Simulation summary

formula, system, theory, remark, result
bare W(110), "Mo(C6H6)2 adsorbed on a full inhibitor layer of aniline (bound by aniline → C6H6N* + ½ H2; 2.7 per nm²), 1.48 nm² cell", transition-state theory on optB88-vdW//r2SCAN+rVV10, not checked against measurements; a structure isn't fully relaxed; with estimated vibrations, Arrhenius activation energy of molecular desorption at 250 °C 0.78 eV; log10 of the rate constant for non-dissociative desorption in s⁻¹ at 150 °C 7.1; log10 of the rate constant for non-dissociative desorption in s⁻¹ at 250 °C 8.9; log10 of the rate constant for non-dissociative desorption in s⁻¹ at 350 °C 10.1
"TiN (100), bare", "reaction RuCpEt(CO)2 → Ru(C5H5)Et(CO)* + CO* (RuCpEt(CO)2 = dicarbonyl(cyclopentadienyl)(ethyl)ruthenium) at a full inhibitor layer of acetic acid (bound by AcOH → C2H3O2* + ½ H2; 5.6 per nm²), simulation cell cross-section 1.78 nm²", optB88-vdW//r2SCAN+rVV10, not checked against measurements; an unconfirmed saddle, "apparent activation energy relative to the separated reactants 1.70 eV; ΔE‡ (from the adsorbed state) 2.29 eV; TS energy on the inhibited surface relative to that on the uninhibited surface, each at its best site 2.20 eV"
bare Ru(0001), "reaction HfCp(NMe2)3 → C11H22HfN3* + H* (by C-H scission; HfCp(NMe2)3 = (cyclopentadienyl)tris(dimethylamido)hafnium) at a full inhibitor layer of butyltrihydroxysilane (bound by Si(nBu)(OH)3 → SiC4H11O3* + ½ H2; 5.1 per nm²), 1.57 nm² cell, gas at 10 Pa", transition-state theory on r2SCAN+rVV10, "not checked against measurements; from a constrained structure, not a true saddle; with estimated vibrations", "lg(A/s⁻¹) for the forward reaction of the adsorbed reactant, T = 250 °C 8.4; common logarithm of the forward reaction rate coefficient (per second, from the adsorbed state) at 250 °C -49.9"
"monoclinic HfO₂(001) (aminated, bridging NH₂: 3.8 nm⁻², bridging OH: 3.8 nm⁻²)", "MoO2Cl2 adsorbed on a full inhibitor layer of aniline (bound by aniline + NH2* → C6H6N* + NH3; 3.8 per nm²), less one molecule per cell,, simulation cell cross-section 1.06 nm²", transition-state theory on rev-vdW-DF2//r2SCAN+rVV10, not checked against measurements; the slab has a lower form; with estimated vibrations, Arrhenius activation energy of molecular desorption at 400 °C 1.12 eV; log10 of the rate constant for non-dissociative desorption in s⁻¹ at 250 °C 7.8; log10 of the rate constant for non-dissociative desorption in s⁻¹ at 400 °C 10.2; log10 of the rate constant for non-dissociative desorption in s⁻¹ at 550 °C 11.7
clean (111) facet of Cu, "reaction [C4H9S]* + Cu(hfac)2 → hfac* + [C4H9S]Cu(hfac)* (Cu(hfac)2 = bis(hexafluoroacetylacetonato)copper) at a full inhibitor layer of butanethiol (bound by BuSH → C4H9S* + ½ H2; 6.1 per nm²), lateral cell area 1.48 nm², under 10 Pa of gas", transition-state theory on optB88-vdW//r2SCAN+rVV10, "not checked against measurements; a higher saddle may lie on the way; a surface atom is drawn up, over an unknown barrier; an inhibitor lifts off the surface, over an unknown barrier; from a constrained structure, not a true saddle; includes a rearrangement of the surface; the top may be a constrained point on the way into the layer; with estimated vibrations", "Arrhenius activation energy Ea with the adsorbed state as initial state, T = 250 °C 2.10 eV; common logarithm of the forward reaction rate coefficient (per second, from the adsorbed state) at 250 °C -6.2; log10(forward TOF / s⁻¹) at 250 °C, without the back reaction -7.6"
clean (111) face of CoSi₂ exposing a Si-Co-Si triple layer, "MoF6 adsorbed, simulation cell cross-section 1.10 nm²", transition-state theory on optB88-vdW//r2SCAN+rVV10, not checked against measurements; includes a rearrangement of the surface; the adsorbed molecule has a nearly broken bond, Arrhenius activation energy of molecular desorption at 250 °C 1.49 eV; log10 of the rate constant for non-dissociative desorption in s⁻¹ at 150 °C -1.6; log10 of the rate constant for non-dissociative desorption in s⁻¹ at 250 °C 1.8; log10 of the rate constant for non-dissociative desorption in s⁻¹ at 350 °C 4.1; log10 of the rate constant for non-dissociative desorption in s⁻¹ at 450 °C 5.8
amorphous SiO2 with 4.1 OH per nm², "triisobutylaluminium adsorbed on a full inhibitor layer of (dimethylamino)trimethylsilane (bound by SiMe3(NMe2) + H* → SiC3H9* + C2H7N; 2.8 per nm²), 1.45 nm² cell, gas at 10 Pa", transition-state theory on rev-vdW-DF2//r2SCAN+rVV10, not checked against measurements; one patch of a glass that a learned potential made; the slab has a lower form; with estimated vibrations, "base-10 logarithm of the equilibrium fractional coverage of the intact adsorbate at 250 °C, without reactions -10.0"
4H-SiC(0001):H (one Si–H bond per topmost Si), "reaction Si-H* + HfCp(NMe2)3 → Si-NMe2* + HfH(C5H5)(NMe2)2 (HfCp(NMe2)3 = (cyclopentadienyl)tris(dimethylamido)hafnium), lateral cell area 0.98 nm², under 10 Pa of gas", transition-state theory on optB88-vdW//r2SCAN+rVV10, r2SCAN+rVV10 missed its lab check on sticking probabilities; on the hexagonally stacked one of this polytype's two terraces; with estimated vibrations, "common logarithm of the forward reaction rate coefficient (per second, from the adsorbed state) at 250 °C -18.1"
"θ-TaN(0001), with a full layer of NH in the places of the next N versus methylated amorphous SiO2 (a model of SiOCH), with 2.8 Si-CH3 and 1.4 OH per nm²", "initial uptake of bis(ethylcyclopentadienyl)ruthenium with no inhibitor, p_precursor = 10 Pa", transition-state theory on optB88-vdW//r2SCAN+rVV10 (no better than guessing on published processes), "r2SCAN+rVV10 missed its lab check on sticking probabilities; first steps on ideal surfaces, not a film's selectivity; one patch of a glass that a learned potential made; the limits are for a further step that takes 1 s or no time; the slab may have a lower form; this approach missed its lab check on selectivity; uptake on SiOCH may be too high", lower limit of log10 of the uptake rate on NH-covered TaN over that on SiOCH (150 °C) -13.9; upper limit of log10 of the uptake rate on NH-covered TaN over that on SiOCH (150 °C) -10.2
amorphous Si3N4 with 4.3 NH2 and 4.3 NH per nm², "reaction [C9H21NO3Si]H* + Hf(NMe2)4 → [C9H21NO3Si]Hf(NMe2)3* + HNMe2 (Hf(NMe2)4 = tetrakis(dimethylamido)hafnium) at a full inhibitor layer of (3-aminopropyl)triethoxysilane (bound by APTES → SiC9H22NO3* + H*; 1.7 per nm²), 1.16 nm² cell", r2SCAN+rVV10, not checked against measurements; an unconfirmed saddle; its edge-sharing tetrahedra may be unusually reactive; one patch of a glass that a learned potential made; the reference layer relaxed to a lower form; the slab has a lower form, apparent activation energy relative to the separated reactants -0.25 eV; ΔE‡ (from the adsorbed state) 0.70 eV
clean (110) facet of Mo, "reaction [C6H6N]* + Si(OH)(OtBu)3 → OH* + [C6H6N]Si(OtBu)3* (Si(OH)(OtBu)3 = tris(tert-butoxy)(hydroxy)silane) at a full inhibitor layer of aniline (bound by aniline → C6H6N* + ½ H2; 2.6 per nm²), simulation cell cross-section 1.54 nm²", r2SCAN+rVV10, not checked against measurements, apparent activation energy relative to the separated reactants 1.56 eV; ΔE‡ (from the adsorbed state) 2.56 eV; energy of the adsorbed products relative to the separated reactants 0.19 eV